Q³ α-cristobalite SiO2(101) surface (4.9 SiOH nm⁻²), band of the Si-O stretch of OH bonded to Hf and Si (one mode per cell) at the reacting site before the step O-HfBr3* + H → O-HfBr2* + HBr (earlier: HfBr4 binds at O-H and loses Br as HBr), 1.6 nm² cell by r²SCAN+rVV10 (remark: such values missed their lab check in r2SCAN+rVV10; less sure, as it couples to atoms that were held) => harmonic frequency 825 cm⁻¹, harmonic frequency with H replaced by D 808 cm⁻¹